Q: What does r2SCAN give for bismuth-doped InSb (F-43m) with a dopant concentration of 2.3×10²⁰ atoms/cm³ (1.56% of the antimony replaced) (periodic supercell, dopant charge state q = 0, undoped r2SCAN+rVV10 cell parameters, site point group -43m) (remark: not checked against measurements)?
A: The ⟨dNN⟩ around Bi is 2.880 angstrom, the Bi off-centering distance is 0.00 angstrom and the mean nearest-neighbour distance at the substitution site in the pristine host is 2.824 angstrom.

Task: estimate the r2SCAN result for β-Ga2O3:Bi (C2/m) with [Bi] = 3.2×10²¹ cm⁻³ (8.33% of the Ga sites) (supercell with periodic neutral dopants, first shell 6 O, lattice vectors of the undoped host (r2SCAN), mirror (m) site symmetry) (remark: not checked against measurements).
Answer: ⟨dNN⟩ around Bi 2.282 angstrom, d_min(Bi–NN) 2.216 angstrom, max. Bi NN distance 2.336 angstrom, Bi off-centering distance 0.29 angstrom and mean nearest-neighbour distance at the substitution site in the pristine host 1.998 angstrom